According to r²SCAN, Ni12IrGe3 [P4/mmm, tetragonal] has a Fermi-level density of states g(EF) in the presence of SOC of 0.85 per eV per atom.
At the r2SCAN+rVV10 level, SnTaS4 [C2/m, monoclinic] shows a Fermi-level density of states g(EF) in the presence of SOC of 0.44 per eV per atom.
At the r²SCAN level, Hf2Pd3CuAl2 [P3m1, trigonal] shows a Fermi-level density of states g(EF) in the presence of SOC of 0.33 per eV per atom.
According to r²SCAN, Ir2TiSn [I4/mmm, tetragonal] has a Fermi-level density of states g(EF) in the presence of SOC of 0.14 per eV per atom.
At the r²SCAN level, La5RhAu2N [Cmc2_1, orthorhombic] shows a Fermi-level density of states g(EF) in the presence of SOC of 0.61 per eV per atom.
According to r²SCAN, Cu5Au6Si [Immm, orthorhombic] has a Fermi-level density of states g(EF) in the presence of SOC of 0.30 per eV per atom.
According to r²SCAN, Ba5Au4 [P2_1/c, monoclinic] has a Fermi-level density of states g(EF) in the presence of SOC of 0.68 per eV per atom.
According to r²SCAN, Sr2Ir3CuAs4 [P-4m2] has a Fermi-level density of states g(EF) in the presence of SOC of 0.52 per eV per atom.
At the r²SCAN level, Hf3Ga [Cmcm, orthorhombic] shows a Fermi-level density of states g(EF) in the presence of SOC of 0.97 per eV per atom.
According to r²SCAN, Y2Rh3PtGe4 [P-4m2, tetragonal] has a Fermi-level density of states g(EF) in the presence of SOC of 0.38 per eV per atom.
At the r2SCAN+rVV10 level, La4AsTe2Se [P2/m, monoclinic] shows a Fermi-level density of states g(EF) in the presence of SOC of 0.47 per eV per atom.
According to r²SCAN, Y2Pd3Sn5 [Cmc2_1, orthorhombic] has a Fermi-level density of states g(EF) in the presence of SOC of 0.41 per eV per atom.
At the r²SCAN level, TiPt5Zn2 [I4/mmm, tetragonal] shows a Fermi-level density of states g(EF) in the presence of SOC of 0.52 per eV per atom and a cohesive energy Ec including the spin-orbit interaction of 4.89 eV atom⁻¹.
At the r²SCAN level, TbPtAl [Pnma, orthorhombic] shows a Fermi-level density of states g(EF) in the presence of SOC of 0.48 per eV per atom.
At the r²SCAN level, Sc3AuZn2 [P4/mmm] shows a Fermi-level density of states g(EF) in the presence of SOC of 0.65 per eV per atom.
According to r2SCAN+rVV10, Ca2AgAuSb2 [Pm, monoclinic] has a Fermi-level density of states g(EF) in the presence of SOC of 0.018 per eV per atom.